Calculated properties

| compound | symmetry | theory | result |
|---|---|---|---|
| RhSeF | C2/m | r²SCAN+rVV10 | computed E_g 0.95 eV |
| Bi₄AuPd₅ | I4 | r2SCAN meta-GGA | 4d-projected local density of states at the Fermi level per eV per palladium atom 0.24; 5d-projected local density of states at the Fermi level per eV per gold atom 0.10; 6s-projected local density of states at the Fermi level per eV per bismuth atom 0.041; 6p-projected local density of states at the Fermi level per eV per bismuth atom 0.52 |